TaCl₅/Al₃Ta(110) (Al-terminated) by rev-vdW-DF2 -> shortest adsorbate-surface Ta-Ta bond length 3.04 Å, shortest Ta–Al bond length between adsorbate and surface 3.15 Å, shortest Cl–Al bond length between adsorbate and surface 2.30 Å, max. Ta-Cl bond length (adsorbate) 2.51 Å